First-principles data

Formula	Case	Theory	Remark	Result
fluorinated (0001) surface of α-Al₂O₃ with a bridging F density of 15.3 nm⁻²	surface Al atom (bonded to 2 F and 3 O, and to N of the adsorbate; 0.8 Å below the adsorbate-free surface's top heavy atom; one of 2 alike) beside reacted NH (turned into FHN (with F from the slab, on Al)), areal coverage of 0.73 per square nanometer	HSE06 ΔSCF on r2SCAN+rVV10 geometries	its lab check passed, but had no case like this; its calibration, in a metal, may not carry over; other products may be lower	BE(Al 2p3/2) relative to E_vac of the surface prior to adsorption (single-line experimental calibration) 81.22 eV
clean (110)-oriented RuAl surface	surface Al atom (bonded to 6 Ru and 3 Al, and to 2 C and Co of the adsorbate; 0.2 Å below the adsorbate-free surface's top heavy atom) beside intact adsorbed CoCp(CO)2, areal coverage of 1.00 per square nanometer	PBEsol ΔSCF on r2SCAN+rVV10 geometries	its lab check passed, but had no case like this; its calibration, in a metal, may not carry over	E_B(Al 2p3/2) (E_F = 0, calibrated to one experimental line) 72.31 eV
clean (110)-oriented NiAl surface	surface Al atom (bonded to 6 Ni and 4 Al, and to N of the adsorbate; level with the adsorbate-free surface's top heavy atom; one of 2 alike) beside adsorbed atomic N, areal coverage of 1.08 per square nanometer	PBEsol ΔSCF on r2SCAN+rVV10 geometries	its lab check passed, but had no case like this; its calibration, in a metal, may not carry over; a bond of the surface opens	E_B(Al 2p3/2) (E_F = 0, calibrated to one experimental line) 72.94 eV
(101) surface of α-cristobalite SiO₂ bearing 2.4 trimethylsiloxy and 2.4 OH groups per square nanometer	Al atom (bonded to 3 Cl, and to O of the surface) of intact adsorbed AlCl3, areal coverage of 0.61 per square nanometer	r2SCAN ΔSCF on r2SCAN+rVV10 geometries	its lab check passed, but had no case like this; one of several forms of this termination; its calibration, in a metal, may not carry over	BE(Al 2p3/2) relative to E_vac of the surface prior to adsorption (single-line experimental calibration) 80.33 eV